Compound	Symmetry	Case	Method	Largest eigenvalue of the on-site force-constant matrix (all other atoms held fixed) [eV/Å²]	Middle eigenvalue of the on-site force-constant matrix with all other atoms held fixed [eV/Å²]	Self-force constant along the softest principal axis with the rest of the lattice frozen [eV/Å²]
wurtzite GaN	P63mc	Li on Ga's site next to Si on Ga's site, charge 0, Cs symmetry, atom: the defect's Li, with 4 N as neighbours	r2SCAN	6.44	5.80	2.65
cubic GaAs	-	C–vacancy complex (C_As–V_As), charge +2, Cs symmetry, atom: the defect's C, with 4 Ga as neighbours	r2SCAN	16.3	13.7	10.8